First-principles data

rev-vdW-DF2 run on Co4STe3 [P4mm] finished: density of electronic states g(E) within roughly 0.2 eV on either side of the Fermi level = 1.100 states/eV per atom
PBEsol run on Sc3Hf2ZrRu3Ir3 [Imm2], -2.25% biaxial strain in the (010) plane, other dimensions held finished: calculated energy band gap = 0.00 eV
PBEsol run on Ti2MnPt2CoAl2 [C2] (remark: not the ground state) finished: magnetization M = 0.17 μ_B/atom
HSE06+D3(BJ) run on Ca2TeCl2 [P-3m1] finished: mean atomic volume = 26.8 Å3/atom
r2SCAN run on gamma-MoNi3, (010) in-plane biaxial strain of +1.2% finished: longest Ni bond length in the first coordination shell = 2.594 Å, (010) out-of-plane strain = -0.843 %
PBEsol run on AgBC4N4 [P-43m], at 1.5 GPa finished: mean atomic volume = 17.8 Å3/atom
HSE06 run on Na3PO4 (sodium orthophosphate) [I-42m] finished: calculated lowest direct band-gap energy E_dir = 5.939 eV
TASK run on Cu2InGaS4 [I-42m], pressure: 4.5 GPa finished: calculated lowest direct band-gap energy E_dir = 1.372 eV